formula, symmetry, case, method, remark, result
F-43m AlSb containing 5.4×10²⁰ cm⁻³ of C_Sb defects (3.12% of Sb sites), -, "periodic array of neutral dopants, at the undoped r2SCAN+rVV10 lattice, no spin-orbit coupling", r2SCAN meta-GGA, not checked against measurements, hole Fermi energy (Ev − EF) with the acceptors replaced by host atoms and their holes compensated by jellium 0.174 eV
monoclinic ZrO2, P21/c, "F on O's site next to Ti on Zr's site, charge -1, spin 1, on the O site with 3 Zr at a mean 2.09 Å, about C1 symmetry, nucleus: Zr with 7 O at 2.09 to 2.27 Å, 3.28 Å from the atom with the most spin", HSE06 hybrid DFT, not checked against measurements, e²qQ/h (⁹¹Zr) 14.5 MHz; asymmetry parameter η 0.72
(0001) face of bare cobalt, -, "ordered monolayer of the amine C10H6F17N (R-NH2 → RNH2*, R = 1H,1H,2H,2H-perfluorodecyl), 2.72 molecules per nm², 1 per cell", rev-vdW-DF2, not checked against measurements; uncertain by about 0.2 μB, adsorption-induced change in the spin magnetic moment of the ferromagnetic slab -0.3 μB per molecule
molybdenum impurity at the CSL Σ9 (114)[1-10] symmetric tilt boundary in fcc iridium, -, one solute atom per 1.25 nm², RPBE, only its sign in r2SCAN was checked against measurements; the parted cell's thin grains changed as it relaxed, "change in ideal work of separation per segregant atom, Rice-Wang thermodynamic model, segregant remaining at its as-fractured site (negative if embrittling) 0.71 eV"
ordered In0.25Al0.75P, P-43m, "Cd atom occupying an Al lattice site, an ordered alloy, with the pure elements as reservoirs", rev-vdW-DF2 with HSE06 band edges, not checked against measurements, formation energy (EF = Eg/2) 1.58 eV; most stable charge state with the Fermi level at midgap -1 e
an In vacancy near the interface of Al2O3 on cation-terminated In0.5Ga0.5As(001), -, "3.3 Å into the In0.5Ga0.5As from interface 2, the lower cation-terminated (001) face of In0.5Ga0.5As against Al2O3, at a site bonded to 4 As, Fermi level at the VBM of In0.5Ga0.5As, against tetragonal In", HISS, one site in one model; the defect moves or rebonds away from this site; a hybrid's energy for a metal is a doubtful reference; not checked against measurements, "formation energy, charge state +2 2.72 eV; formation energy, charge state +1 2.39 eV"
diamond cubic Si, Fd-3m, "Te–Au complex (Te_Si–Au_Si), charge +1, spin 1, about C3v symmetry, nucleus: Si with 4 Si at 2.35 to 2.36 Å, 7.71 Å from the atom with the most spin, mean of 6 alike", r²SCAN on HSE06 geometries, the ground state is unsure; the isotropic part lacks core polarization, ²⁹Si a_iso -4.43 MHz; ²⁹Si anisotropic HFCC A_aniso (A∥ = A_iso + 2A_aniso) -1.11 MHz
4H-SiC, P6_3mc, "defect pair of a vanadium atom occupying a Si lattice site and a B atom occupying a C lattice site, in its lowest form at each charge", HSE06 hybrid DFT, not checked against measurements, lowest principal elastic dipole moment at charge 0 (positive sign: defect expands the lattice) 2.1 eV; second-largest principal component of the elastic dipole tensor for charge state 0 (positive if the defect expands the lattice) 12.0 eV; largest eigenvalue of the defect force-dipole tensor at charge 0 (positive when the defect expands the lattice) 12.0 eV
"polar orthorhombic Pca21 phase of ZrO2 in which aluminum replaces 12.5% of the cations, filling consecutive cation planes normal to c one at a time, and 3.12% of the oxygen atoms are removed for charge balance", -, "stress-free, Zr28Al4O62 cell, lowest unconstrained path found for polarization reversal in 32 formula units", HSE06 on r²SCAN+rVV10 geometries, not checked against measurements; the polar phase is strongly distorted, switching barrier Eb 74.5 meV per formula unit
amorphous In-Ga-Zn-O (In:Ga:Zn = 1:2:1), -, "O atom (neighbours Ga at 1.81 Å (which has 4 O), Zn at 1.87 Å (3 O), In at 2.08 Å (5 O); 2.71 Å from the defect) at an O vacancy (charge 0; the missing O was bonded to 1 In, 1 Ga and 1 Zn; nearest metals Ga at 1.7 Å, In at 1.8 Å, Zn at 1.9 Å, Ga at 3.7 Å and In at 4.0 Å), 1 eV broadening, energy scale calibrated to ZnO's measured peak", r²SCAN with a full core hole, not checked against measurements; a learned potential made the glass, O K-edge absorption cross section at the 1st of 4 peaks 0.89 Mb; O K-edge XAS peak cross-section (peak 2 of 4) 0.80 Mb; O K-edge absorption cross section at the 3rd of 4 peaks 0.80 Mb; oxygen K-edge X-ray absorption cross section at peak 4 of 4 0.43 Mb
the reaction MoCp(CO)2(NO)* → MoCp(CO)2* + NO* on Mo(111), -, -, harmonic transition-state theory on optB88-vdW//rev-vdW-DF2, "the same calculation in rev-vdW-DF2 missed its lab check on barriers; an adsorbate's ring lies on the surface, and has nearly left its metal; it probably has a faster way to split", log10 of the forward rate coefficient in s⁻¹ at 200 °C 12.3; log10 of the forward rate coefficient in s⁻¹ at 300 °C 12.4; log10 of the forward rate coefficient in s⁻¹ at 400 °C 12.4
near-interface O vacancy in polar-face SiO2/4H-SiC interface model 3, -, "0.7 Å into the amorphous SiO2 from interface 1, the Si face, (0001), of 4H-SiC against SiO2, total charge 0, reaction: among the atoms of Si-Si + H2, a step that breaks H-H and forms Si-H and Si-H", r2SCAN meta-GGA, one path at one site in one model; a more direct path may be much lower; not checked against measurements, "forward reaction barrier 1.23 eV; activation energy for the reverse reaction, Ea,r 3.21 eV"
TiRu, Pm-3m, "vacancy-assisted Cd migration, on Ti's site, paired with a vacancy of Ti, rich limits set by the pure elements or spontaneous vacancies, ignoring other compounds", RPBE on r²SCAN geometries, the same calculation in r2SCAN missed its lab check; may not be converged with the cell's size; an upper bound; diffusion in real samples may be far faster, "activation energy of diffusion with equilibrium vacancies, Ru-rich 4.51 eV; activation energy of diffusion with equilibrium vacancies, Ti-rich 5.99 eV"
cubic Y2O3, Ia-3, "Co on Y's site, charge -2, spin 1, on the Y site with 6 O at a mean 2.28 Å, about C1 symmetry, nucleus: O with 1 Co at 2.01 Å and 3 Y at 2.23 to 2.30 Å, 2.01 Å from the atom with the most spin", DD-PBE0 on HSE06 geometries, -, ¹⁷O isotropic hyperfine coupling constant -3.49 MHz; ¹⁷O anisotropic hfi parameter (A∥ − a)/2 1.17 MHz; ¹⁷O CQ -1.86 MHz; net unpaired spin inside the atomic Voronoi polyhedron 0.008 electrons
0.5 ML O(3-fold hollow)/W(110)-(2×1), -, "N atom (in C6H18N3Ti; bonded to 2 C and Ti; one of 2 alike) of the adsorbed product of the step Ti(NMe2)4 → Ti(NMe2)3* + NMe2*, coverage 0.88 per nm²", RPBE ΔSCF on r²SCAN+rVV10 geometries, "its lab check passed, but had no case like this; the product may have lower forms", "N 1s BE (vs. EF, one-point calibration to experiment) 397.88 eV"
Ru(dmpd)2 adsorbed on Ru(0001), -, "dmpd: 2,4-dimethylpentadienyl", rev-vdW-DF2, -, adsorption-induced change in zero-point energy -0.15 eV; net charge of the adsorbed species by Bader analysis -0.14 e
"Si2H6 adsorbate on RhSi(011) in the MnP structure type (axis setting b < a < c), Si-terminated and precovered with 8.8 Cl atoms per nm²", -, 1.58 nm² cell, rev-vdW-DF2, this method missed its lab check on clean surfaces; an adsorbed state may be short-lived; it binds differently on the clean surface, "change in adsorbate binding energy from the clean surface (positive = weakened, negative = strengthened) 0.55 eV"
monoclinic HfO2, P2_1/c, "Ti–Lu complex (Ti_Hf–Lu_Hf), charge +1, spin 1, about C1 symmetry, nucleus: Hf with 7 O at 2.03 to 2.21 Å, 4.46 Å from the atom with the most spin", PBEsol on HSE06 geometries, -, net unpaired spin inside the atomic Voronoi polyhedron -0.011 electrons
protolytic ligand substitution of Ti(CH3)Cl3(g) with HN(CH3)2(g) that produces Ti(N(CH3)2)(CH3)Cl2(g) and releases HCl(g), -, -, ωB97M-V//ωB97X-D3(BJ), this method missed its lab check on activation energies, activation enthalpy ΔH‡ at 298 K for the singlet pathway from isolated reactants 53.7 kJ/mol
HfO2 on InGaZnO4 (both amorphous), -, In atom (bonded to 4 O at 2.03 to 2.12 Å; 3.4 Å from the defect's centre; 5.6 Å into the amorphous InGaZnO4 from the other interface) at an O vacancy (charge +2; 6.3 Å into the amorphous InGaZnO4 from the interface) in a stack, PBEsol ΔSCF on HSE06 geometries, atoms' shifts narrowly missed their lab check; one small model of the interface; includes a wider rearrangement of the stack; atoms move off their sites, "XPS binding-energy shift of In 3d from the same atom's defect-free value 0.75 eV; In 3d ΔBE, initial-state part (with defect minus without, same atom) 0.87 eV; final-state contribution to the In 3d core-level shift relative to the same atom without the defect -0.12 eV"
H2 on CHC/Rh(111) at a precoverage of 4.0 CHC/nm², -, 1.01 nm² cell, r²SCAN+rVV10//rev-vdW-DF2, the same calculation in rev-vdW-DF2 missed its lab check on clean surfaces; the surface itself rearranges; an adsorbed state may be short-lived; it may split as it lands; the slab's lower magnetic state isn't used, "change in adsorbate binding energy from the clean surface (positive = weakened, negative = strengthened) 0.20 eV"
amorphous In-Ga-Zn oxide (In:Ga:Zn = 1:4:1), -, "O atom (bonded to 2 Ga and 1 Zn; 3.12 Å from the defect) at an O vacancy (charge +2; the missing O was bonded to 1 Ga and 2 Zn; nearest metals Ga at 2.2 Å, Zn at 2.4 Å, Zn at 2.6 Å, Ga at 3.2 Å and Ga at 3.5 Å)", HSE06 on r²SCAN geometries, such values missed their lab check; a learned potential made the glass; includes a lasting rearrangement of the glass, ¹⁷O C_Q 6.75 MHz
a-AlF3, -, "reaction Al* + 3 F* + 2 CO(g) → Al vacancy + AlF3(CO)2(g) at a top Al atom (originally bonded to 5 F), 1.39 nm² cell", r²SCAN+rVV10, not checked against measurements; one site of one small amorphous model, overall reaction energy per atom removed 3.22 eV
gaseous Zr(SiH3)(NMe2)3, -, name: tris(dimethylamido)(silyl)zirconium, binary-encounter-Bethe (BEB) theory on Hartree-Fock orbitals with an ωB97M-V threshold, not checked against measurements, "σ_ion (total, electron impact, 10 eV) 0.800 Å²; σ_ion (total, electron impact, 12 eV) 2.22 Å²; σ_ion (total, electron impact, 15 eV) 5.40 Å²; σ_ion (total, electron impact, 20 eV) 12.1 Å²; σ_ion (total, electron impact, 30 eV) 22.1 Å²; σ_ion (total, electron impact, 50 eV) 30.1 Å²"
bare rutile TiO2(110), -, "ordered monolayer of the carboxylic acid C12H25NO2 (R-COOH → RCOO* + H*, R = 11-aminoundecyl, H* on a surface anion), 5.23 molecules per nm², 2 per cell", optB88-vdW on rev-vdW-DF2 geometries, "this kind of calculation missed its lab check; sensitive to the slab's thickness; such changes were mostly too negative; not every molecule is bonded to the surface; protons moved, so the layer isn't quite the equation's product", coating-induced vacuum level shift without band bending -2.15 eV
In-Zn-O in the amorphous phase (In:Zn at. ratio 2:1), -, "In atom (bonded to 6 O; to 4 O without the defect; 3.95 Å from the defect) at an O vacancy (charge 0; the missing O was bonded to 3 In; nearest metals In at 1.7 Å, In at 2.1 Å, In at 3.4 Å, In at 3.6 Å and In at 3.8 Å)", r2SCAN meta-GGA, "such values missed their lab check, which had only other elements; a learned potential made the glass; it may ionize in a larger cell", quadrupole coupling constant C_Q of ¹¹⁵In 254 MHz; electric field gradient asymmetry parameter 0.16
"initially bare tetragonal SrTiO3(001), TiO2-ended, after replacing 9.9 O per nm² by S", -, 1.21 nm² cell, RPBE//r²SCAN+rVV10, "a rebuilt layer, which a real surface needn't reach", ΔE_vac vs. the unmodified surface (referenced to the potential deep in the slab) 0.94 eV
zinc-blende GaAs, F-43m, "Ir on Ga's site, charge 0, spin 1, about Cs symmetry, nucleus: As with 1 Ir at 2.41 Å and 3 Ga at 2.46 to 2.47 Å, 2.41 Å from the atom with the most spin", HSE06 hybrid DFT, the ground state is unsure, CQ(⁷⁵As) -21.3 MHz; asymmetry parameter η 0.39; net unpaired spin inside the atomic Voronoi polyhedron 0.158 electrons; atomic s spin population ρs (PAW sphere) 0.010 electrons; atomic p spin population ρp (PAW sphere) 0.055 electrons; d contribution to the site's PAW-sphere spin magnetisation 0.005 electrons
hydroxyl-covered (0001) face of alpha-Al2O3 bearing 15.3 bridged OH groups per square nanometre, -, "Al atom (in C4H13AlNO; bonded to H, O and N, and to 3 O of the surface) of the adsorbed product of the step O-AlH2(NEtMe2)* + H2O → O-AlH(OH)(NEtMe2)* + H2 (earlier: AlH3(NEtMe2) binds at O-H and loses H as H2), coverage 0.73 per nm²", r²SCAN ΔSCF on r²SCAN+rVV10 geometries, "its lab check passed, but had no case like this; its calibration, in a metal, may not carry over; the product may have lower forms", "EB(Al 2p3/2) (adsorbate-free surface E_vac = 0, calibrated to one experimental line) 77.37 eV"
unpassivated (10-10) face of wurtzite ZnO, -, "ordered monolayer of the carboxylic acid C19H38O2 (R-COOH → RCOO* + H*, R = octadecyl, H* on a surface anion), 4.47 molecules per nm², 3 per cell", rev-vdW-DF2, this kind of calculation missed its lab check; such changes were mostly too negative, coating-induced vacuum level shift without band bending -0.60 eV
CH4 on α-quartz SiO2(0001) with 9.7 F per nm², -, "coverage 0.70 per nm², intact", RPBE-D3//r²SCAN+rVV10, not checked against measurements, E_ads (negative for stable adsorption) -0.12 eV
"Si3H8(ads) → SiH3SiH2(ads) + SiH3(ads) on TaSi2(10-12) (Si termination, Br precoverage 7.9 nm⁻²)", -, 1.53 nm² cell, harmonic transition-state theory on RPBE//rev-vdW-DF2, "the surface itself rearranges; an adsorbed state may be short-lived; it may split as it lands; the layer has a lower arrangement that the search missed; the layer rearranges into a higher form than its reference, and a lower one may exist; may include a further rebuilding of the surface; only an estimate, as no saddle converged; the reactant is unbound in this method, so this means little", log10 of the forward rate coefficient in s⁻¹ at 200 °C -29.7; log10 of the forward rate coefficient in s⁻¹ at 300 °C -22.7; log10 of the forward rate coefficient in s⁻¹ at 400 °C -17.8